According to transition-state theory on rev-vdW-DF2//r²SCAN+rVV10, the reaction C2H5S* + H2 → C2H6S + H* at a full inhibitor layer of diethyl sulfide (bound by Et2S → C2H5S* + C2H5*; 2.6 per nm²) on clean Mo(110) (at a gas pressure of 10 Pa, in a 1.54 nm² simulation cell) (remark: r2SCAN+rVV10 missed its lab check on layers' densities and losses; the reference surface relaxed to a lower form; the saddle may be that of another motion) has a Arrhenius activation energy of the reaction from the adsorbed state (250 °C) of 0.58 eV, a log10 of the rate constant of the reaction from the adsorbed state in s⁻¹ (250 °C) of 4.7 and a log10 of the reaction probability per collision (250 °C) of -15.7.
According to rev-vdW-DF2, Mo(CH3NCH2) adsorbed on the Si-terminated (112) surface of tetragonal MoSi2 has a longest C-N bond length within the adsorbate of 1.47 Å.
According to HSE06 (partly with r²SCAN force constants) + T-matrix and Boltzmann transport, Ge on Al's site in alpha-Al2O3 (R-3c) (charge -1, no free-carrier scattering, 1e20 defects/cm³, averaged over directions) (remark: the same calculation in r2SCAN missed its lab check on dopants that give free carriers; the defect's scattering is probably a little low) has a lattice thermal conductivity at 300 K (free paths limited by boundaries to 20 nm) of 10.3 W/(m K), a lattice thermal conductivity at 300 K (free paths limited by boundaries to 100 nm) of 15.7 W/(m K) and a lattice thermal conductivity at 300 K (free paths limited by boundaries to 1000 nm) of 22.5 W/(m K).
According to r²SCAN-D4//ωB97X-D3(BJ), the gas-phase dissociative electron attachment e⁻ + dmamp → (CH3)2NCH2C(O)CH3 + CH3⁻ (parent molecule: 1-dimethylamino-2-methyl-2-propoxyl radical) (remark: not checked against measurements) has a thermochemical threshold energy at 0 K of 0.46 eV.
According to r²SCAN + T-matrix and Boltzmann transport, Ga-site Ca (Ca(Ga)) in indium gallium zinc oxide (#160) (ordered structure, charge state -1, phonon-carrier scattering neglected, defect concentration 1×10²⁰ cm⁻³, directionally averaged) (remark: this method missed its lab check on dopants that give free carriers; the real, disordered material conducts heat much less well) has a lattice thermal conductivity at 300 K (with only the defect's mass change) of 24.4 W/(m K).
At the binary-encounter-Bethe (BEB) theory on Hartree-Fock orbitals with an ωB97M-V threshold level, gaseous TiCpCl (name: chloro(cyclopentadienyl)titanium) (remark: not checked against measurements; Hartree-Fock's electronic state may differ from DFT's) shows a peak total electron-impact ionization cross section of 17.3 Å² and an electron energy at the peak of the ionization cross section of 73 eV.
At the HSE06+D3(BJ)//r²SCAN+rVV10 level, a cluster of 4 Ir atoms on the bare monoclinic HfO2(-111) surface (no reaction with the surface) (remark: the same calculation in r2SCAN+rVV10 missed its lab check) shows an energy of the heaped or upright form less the flat-lying form of -0.48 eV.
According to r²SCAN+rVV10, the reaction O-SiCl3* + H2O → O-SiCl2(OH)* + HCl (co-reactant's ligand exchange; following O-H* + SiCl4 → O-SiCl3* + HCl; the grafted Si is bonded to one O of the surface) on non-crystalline SiO2 with 4.1 surface OH per nm² (lateral cell area of 1.45 nm²) (remark: this method missed its lab check on barriers; a higher saddle may lie on the way; one patch of a glass that a learned potential made) has an activation barrier (from the adsorbed state) of 0.70 eV, a transition-state energy (relative to the separated reactants) of 0.15 eV and a reverse barrier (from the adsorbed products) of 0.65 eV.